{"formula": "supported Mg_4 cluster on bare β-phase Si3N4(0001)", "case": "lowest total energy among the structures sampled, no cluster-surface reaction", "xc": "rev-vdW-DF2", "remark": "the same calculation in r2SCAN+rVV10 missed its lab check; the surface is metastable, as it has a lower form", "E_form per atom (vs. bulk metal) [eV]": -1.59, "per-atom atomization energy of the supported cluster, to free atoms and the bare surface [eV]": 2.96, "reaction energy for dissociation into adsorbed fragments of 2 and 2 atoms [eV]": 0.08}
{"formula": "aqueous reaction SiF3-N(SiH3)2 + HF2⁻ (Si–N scission, SiN_x cluster model)", "case": "with 2 extra explicit water molecules and 1 M etchant, via an associative route other than the lowest route identified", "xc": "DLPNO-CCSD(T)/CBS//B3LYP-D4 plus ωB97M-V/SMD solvation", "remark": "this method missed its lab check; ωB97M-V's Si-N barriers are far below those from measured etch rates", "maximum Gibbs energy rise from the reactants or any minimum to a later transition state at 25 °C [kJ/mol]": 52.6}
{"formula": "(11-20) face of 4H-SiC, initially bare, after adsorbing 3.7 HF per square nanometre", "case": "1.07 nm² slab cell", "xc": "r²SCAN+rVV10", "initial mean Bader charge of surface C later bonded to 1 added H [e]": -2.78, "Q_Bader (mean, after modification) of surface C bonded to 1 added H [e]": -2.22, "mean d(C–Si) of intact back bonds, pre-modification, surface C receiving 1 added H [Å]": 1.799, "mean bond distance from surface C carrying 1 added H to its back-bonded Si neighbors, intact bonds, after modification [Å]": 1.867}
{"formula": "decomposition of *HCOOH to *HCO and *OH on CO-modified Ir(211) (CO coverage 9.1 nm⁻²)", "case": "slab cell with a surface area of 1.09 nm²", "xc": "rev-vdW-DF2", "remark": "not checked against measurements", "ΔE of reaction with adsorbates at infinite separation [eV]": 0.52}
{"formula": "H at an interstitial site in amorphous In-Y oxide (In:Y = 5:1 at. ratio)", "case": "averaged over sites", "xc": "HSE06 (relaxed in HSE06)", "remark": "a learned potential made the glass; not checked against measurements; only 4 of 12 sites gave a value; a larger cell would probably lower r2SCAN's barrier at some sites", "minimum barrier for a single hop converting M–H to hydroxyl, q = -1 [eV]": 1.04}
{"formula": "Ga vacancy with added 2 H near the interface of Al2O3 on As-terminated In0.5Ga0.5As(001)", "case": "at a depth of 5.4 Å in In0.5Ga0.5As, measured from interface 1 between its upper As-terminated (001) face and Al2O3", "xc": "r²SCAN", "remark": "one site in one model; one charge is only metastable; the same calculation in HSE06 missed its lab check", "energy of the +1/0 transition level relative to the valence-band edge of In0.5Ga0.5As [eV]": -0.25, "energy of the +1/-1 transition level relative to the valence-band edge of In0.5Ga0.5As [eV]": -0.20, "energy of the 0/-1 transition level relative to the valence-band edge of In0.5Ga0.5As [eV]": -0.15}
{"formula": "OH⁻ attack on cluster-modeled low-k organosilicate (Si(CH3)(OH)2-OSiH3) in water with Si-O bond rupture", "case": "etchant at 1 mol/L, no additional explicit waters, associative path", "xc": "DLPNO-CCSD(T)/CBS//B3LYP-D4 plus ωB97M-V/SMD solvation", "remark": "this method missed its lab check; the change with temperature is unreliable; with so few waters the barrier may be far off", "log10(k_Eyring/s⁻¹) per bond at 80 °C with 1 mol/L etchant": 3.8}
{"formula": "bulkward diffusion of O at ε-TaN(10-11) (N termination)", "case": "8 O adatoms per cell (9.5 per nm²), the least tightly bound one going from its lowest-energy adsorbed state to its lowest-energy absorbed state up to 2.15 Å deep, the rest staying on the surface", "xc": "RPBE on rescaled rev-vdW-DF2 geometries", "remark": "not checked against measurements; the layer reconstructs the surface, and other reconstructions may be lower; metastable, as a structure with a displaced host atom lies lower; the highest saddle may be that of a move along the surface; the saddle leads to a state with a displaced host atom", "energy barrier for the entire pathway, neglecting zero-point vibrational energy [eV]": 2.07}
{"formula": "short-circuited Ir(001)/PbTiO3(001)/Ir(001) capacitor with a tetragonal P4mm film", "case": "16 cation planes thick, ending in TiO2 below and PbO above, fcc Ir strained to fit the film, abrupt single-domain model, polarized away from the top interface, at the interface that the polarization points away from", "xc": "r²SCAN+rVV10", "remark": "not checked against measurements", "vertical distance between the outermost film cations and the electrode's surface plane [Å]": 2.58, "intralayer buckling of the electrode's 1st layer [Å]": 0.23, "net Bader charge on the half of the electrode adjacent to the interface [e/nm²]": 0.99, "⟨q_Bader⟩ of the film's outermost O atoms [e]": -1.12, "greatest out-of-plane protrusion of the film's O atoms past its interfacial cation layer [Å]": 0.45}
{"formula": "Al4Sb3As", "sg": "P-43m", "case": "manganese interstitial defect, alloy with an ordered atomic arrangement", "xc": "r²SCAN+rVV10 with HSE06 band edges", "remark": "a lower state may be missing", "ZPL energy for hole capture by the +1 charge state [eV]": 0.83, "d_FC (hole capture, initial charge state +1) [eV]": 0.11, "avg. phonon energy (h⁺ capture at q = +1) [meV]": 33, "HR factor S, lower limit (h⁺ capture, charge state +1)": 3.4, "classical barrier ΔE_b for non-radiative hole capture in the +1 charge state [eV]": 1.15, "300 K emission peak width (FWHM) for capture of a VBM hole by the +1 charge state [eV]": 0.19}
{"formula": "Be+Si co-substituted AlN in the zinc blende structure (cation site fractions: Be 25%, Si 25%)", "case": "unstressed, disorder represented by a single Al24Be12Si12N48 quasirandom cell", "xc": "LDA", "remark": "not checked against measurements", "a-axis length [Å]": 4.197}
{"formula": "rutile TiO2", "sg": "P42/mnm", "case": "titanium vacancy, total magnetization (μB): 2 for q = 0, 1 for q = -1", "xc": "r²SCAN", "remark": "one charge is never the lowest (negative U); depends on the cell's size", "ΔQ (0/-1) [amu^½ Å]": 6.02, "largest atomic displacement between the 0 and -1 charge states [Å]": 1.05}